First-principles data

HSE06 + spin-orbit coupling run on Li2In2GeS6 (space group #9), holes finished: highest power factor normalised by the relaxation time at 600 K = 21 ×10¹⁰ W/(m K² s), highest power factor normalised by the relaxation time at 900 K = 30 ×10¹⁰ W/(m K² s)
r²SCAN + spin-orbit coupling run on β-InSe (space group #194), conduction electrons finished: highest power factor normalised by the relaxation time at 900 K = 15 ×10¹⁰ W/(m K² s)
HSE06 + spin-orbit coupling run on BaWO4-II, holes (remark: The holes are so heavy that they may hop rather than move in bands, which the calculation assumes) finished: highest power factor normalised by the relaxation time at 600 K = 5.1 ×10¹⁰ W/(m K² s), highest power factor normalised by the relaxation time at 900 K = 5.3 ×10¹⁰ W/(m K² s)
r²SCAN + spin-orbit coupling run on AgInSe2 (space group Pna21), holes (remark: The undoped crystal's own electrons and holes change the coefficient by 10 μV/K or more up to 10¹⁸ per cm³ at 600 K and up to 10¹⁹ at 900 K, and the second set's often at heavier doping and lower temperature too. Those values, of which some even have their sign reversed, hang on the gap, and on giving electrons and holes the same relaxation time. r2SCAN usually makes a gap too narrow. HSE06 gives these bands a gap of 0.99 eV) finished: highest power factor normalised by the relaxation time at room temperature = 6.0 ×10¹⁰ W/(m K² s)
r²SCAN + spin-orbit coupling run on Ca4Cu3Zn2P5 (space group P63/mmc), holes (remark: The undoped crystal's own electrons and holes change the coefficient by 10 μV/K or more up to 10¹⁹ per cm³ at 300 K, up to 10¹⁹ at 600 K and up to 10²⁰ at 900 K, and the second set's often at heavier doping and lower temperature too. Those values hang on the gap, and on giving electrons and holes the same relaxation time. r2SCAN usually makes a gap too narrow. HSE06 gives these bands a gap of 0.59 eV) finished: peak thermoelectric power factor per relaxation time at 900 K for a thermopower magnitude of 100 μV/K or more = 14 ×10¹⁰ W/(m K² s)
HSE06 + spin-orbit coupling run on Rh2O3(II)-type Ga2O3, holes finished: highest power factor normalised by the relaxation time at room temperature = 41 ×10¹⁰ W/(m K² s), highest power factor normalised by the relaxation time at 600 K = 51 ×10¹⁰ W/(m K² s), highest power factor normalised by the relaxation time at 900 K = 51 ×10¹⁰ W/(m K² s)
HSE06 + spin-orbit coupling run on AgBi(SO4)2 (space group R-3), holes finished: highest power factor normalised by the relaxation time at room temperature = 19 ×10¹⁰ W/(m K² s), highest power factor normalised by the relaxation time at 600 K = 24 ×10¹⁰ W/(m K² s), highest power factor normalised by the relaxation time at 900 K = 22 ×10¹⁰ W/(m K² s)
HSE06 + spin-orbit coupling run on Y2ZnO4 (space group #12), holes finished: highest power factor normalised by the relaxation time at 900 K = 23 ×10¹⁰ W/(m K² s)
HSE06 + spin-orbit coupling run on paraelectric SrBi2Ta2O9 (space group #139), holes finished: highest power factor normalised by the relaxation time at room temperature = 19 ×10¹⁰ W/(m K² s), highest power factor normalised by the relaxation time at 600 K = 30 ×10¹⁰ W/(m K² s), highest power factor normalised by the relaxation time at 900 K = 38 ×10¹⁰ W/(m K² s)
HSE06 + spin-orbit coupling run on Sr2OI2 (space group #72), holes finished: peak thermoelectric power factor per relaxation time at room temperature for a thermopower magnitude of 100 μV/K or more = 7.2 ×10¹⁰ W/(m K² s)
HSE06 + spin-orbit coupling run on CaSb2Te4 (space group #166), holes finished: peak thermoelectric power factor per relaxation time at 900 K for a thermopower magnitude of 100 μV/K or more = 13 ×10¹⁰ W/(m K² s)
r²SCAN + spin-orbit coupling run on C2H2BrN3Zn (space group P21/c), electrons finished: highest power factor normalised by the relaxation time at 900 K = 11 ×10¹⁰ W/(m K² s)
HSE06 + spin-orbit coupling run on Sr2Ca2Bi2S (space group #139), conduction electrons finished: highest power factor normalised by the relaxation time at 600 K = 14 ×10¹⁰ W/(m K² s), highest power factor normalised by the relaxation time at 900 K = 28 ×10¹⁰ W/(m K² s)
HSE06 + spin-orbit coupling run on BaSiO3 (space group #15), holes (remark: The holes are so heavy that they may hop rather than move in bands, which the calculation assumes) finished: highest power factor normalised by the relaxation time at room temperature = 3.9 ×10¹⁰ W/(m K² s), highest power factor normalised by the relaxation time at 600 K = 6.2 ×10¹⁰ W/(m K² s)
r²SCAN + spin-orbit coupling run on WMo2Te4Se2 (space group #156), conduction electrons (remark: The undoped crystal's own electrons and holes change the coefficient by 10 μV/K or more up to 10¹⁸ per cm³ at 600 K and up to 10¹⁹ at 900 K, and the second set's often at heavier doping and lower temperature too. Those values hang on the gap, and on giving electrons and holes the same relaxation time. r2SCAN usually makes a gap too narrow. HSE06 gives these bands a gap of 0.71 eV) finished: peak thermoelectric power factor per relaxation time at room temperature for a thermopower magnitude of 100 μV/K or more = 5.0 ×10¹⁰ W/(m K² s), peak thermoelectric power factor per relaxation time at 600 K for a thermopower magnitude of 100 μV/K or more = 9.6 ×10¹⁰ W/(m K² s), peak thermoelectric power factor per relaxation time at 900 K for a thermopower magnitude of 100 μV/K or more = 16 ×10¹⁰ W/(m K² s)
r²SCAN + spin-orbit coupling run on AgCu3In4Te8 (space group #1), holes (remark: The undoped crystal's own electrons and holes change the coefficient by 10 μV/K or more up to 10¹⁸ per cm³ at 600 K and up to 10¹⁹ at 900 K, and the second set's often at heavier doping and lower temperature too. Those values, of which some even have their sign reversed, hang on the gap, and on giving electrons and holes the same relaxation time. r2SCAN usually makes a gap too narrow. HSE06 gives these bands a gap of 0.75 eV) finished: highest power factor normalised by the relaxation time at 900 K = 27 ×10¹⁰ W/(m K² s)
HSE06 + spin-orbit coupling run on orthorhombic CaBr2, conduction electrons finished: highest power factor normalised by the relaxation time at room temperature = 9.4 ×10¹⁰ W/(m K² s), highest power factor normalised by the relaxation time at 600 K = 31 ×10¹⁰ W/(m K² s), highest power factor normalised by the relaxation time at 900 K = 56 ×10¹⁰ W/(m K² s)
HSE06 + spin-orbit coupling run on β-GaS (space group #194), holes finished: highest power factor normalised by the relaxation time at 900 K = 30 ×10¹⁰ W/(m K² s)
r²SCAN + spin-orbit coupling run on BaB4O7 (space group #62), holes finished: highest power factor normalised by the relaxation time at 600 K = 18 ×10¹⁰ W/(m K² s), highest power factor normalised by the relaxation time at 900 K = 20 ×10¹⁰ W/(m K² s)
HSE06 + spin-orbit coupling run on CuGaTe2 (space group #156), conduction electrons finished: peak thermoelectric power factor per relaxation time at 600 K for a thermopower magnitude of 100 μV/K or more = 40 ×10¹⁰ W/(m K² s)
HSE06 + spin-orbit coupling run on Ca3In2As4 (space group #58), holes finished: peak thermoelectric power factor per relaxation time at room temperature for a thermopower magnitude of 100 μV/K or more = 2.2 ×10¹⁰ W/(m K² s)
r²SCAN + spin-orbit coupling run on BaGe4O9 (space group P321), holes finished: highest power factor normalised by the relaxation time at 900 K = 17 ×10¹⁰ W/(m K² s)
r²SCAN + spin-orbit coupling run on Sr2Zn2Sb2O (space group #194), conduction electrons (remark: The undoped crystal's own electrons and holes change the coefficient by 10 μV/K or more up to 10¹⁸ per cm³ at 900 K, and the second set's often at heavier doping and lower temperature too. Those values hang on the gap, and on giving electrons and holes the same relaxation time. r2SCAN usually makes a gap too narrow. HSE06 gives these bands a gap of 0.94 eV) finished: highest power factor normalised by the relaxation time at room temperature = 13 ×10¹⁰ W/(m K² s), highest power factor normalised by the relaxation time at 600 K = 34 ×10¹⁰ W/(m K² s), highest power factor normalised by the relaxation time at 900 K = 58 ×10¹⁰ W/(m K² s)
HSE06 + spin-orbit coupling run on SrIn2Se2S2 (space group #66), conduction electrons finished: peak thermoelectric power factor per relaxation time at room temperature for a thermopower magnitude of 100 μV/K or more = 6.6 ×10¹⁰ W/(m K² s)
HSE06 + spin-orbit coupling run on W3MoSe4S4 (space group #156), conduction electrons finished: peak thermoelectric power factor per relaxation time at 600 K for a thermopower magnitude of 100 μV/K or more = 18 ×10¹⁰ W/(m K² s), peak thermoelectric power factor per relaxation time at 900 K for a thermopower magnitude of 100 μV/K or more = 34 ×10¹⁰ W/(m K² s)
HSE06 + spin-orbit coupling run on Ca3(BO3)As (space group P63/mmc), holes finished: highest power factor normalised by the relaxation time at 900 K = 53 ×10¹⁰ W/(m K² s)
r²SCAN + spin-orbit coupling run on Sr3SeO6 (space group P21/c), holes (remark: The holes are so heavy that they may hop rather than move in bands, which the calculation assumes) finished: highest power factor normalised by the relaxation time at room temperature = 9.5 ×10¹⁰ W/(m K² s), highest power factor normalised by the relaxation time at 600 K = 12 ×10¹⁰ W/(m K² s)
r²SCAN + spin-orbit coupling run on Rb6Si2O7 (space group #14), holes (remark: The holes are so heavy that they may hop rather than move in bands, which the calculation assumes) finished: highest power factor normalised by the relaxation time at 600 K = 6.2 ×10¹⁰ W/(m K² s), highest power factor normalised by the relaxation time at 900 K = 5.2 ×10¹⁰ W/(m K² s)
HSE06 + spin-orbit coupling run on TaNiTe5 (space group #63), conduction electrons finished: highest power factor normalised by the relaxation time at 600 K = 0.38 ×10¹⁰ W/(m K² s), highest power factor normalised by the relaxation time at 900 K = 0.58 ×10¹⁰ W/(m K² s)
r²SCAN + spin-orbit coupling run on Sr2ZnSbP (space group P21/m), holes (remark: The undoped crystal's own electrons and holes change the coefficient by 10 μV/K or more up to 10¹⁸ per cm³ at 900 K, and the second set's often at heavier doping and lower temperature too. Those values hang on the gap, and on giving electrons and holes the same relaxation time. r2SCAN usually makes a gap too narrow. HSE06 gives these bands a gap of 0.97 eV) finished: highest power factor normalised by the relaxation time at 900 K = 17 ×10¹⁰ W/(m K² s)
HSE06 + spin-orbit coupling run on NaInW2O8 (space group #13), holes finished: highest power factor normalised by the relaxation time at 600 K = 15 ×10¹⁰ W/(m K² s), highest power factor normalised by the relaxation time at 900 K = 18 ×10¹⁰ W/(m K² s)
HSE06 + spin-orbit coupling run on YAgP2S6 (space group #163), holes finished: highest power factor normalised by the relaxation time at 600 K = 23 ×10¹⁰ W/(m K² s)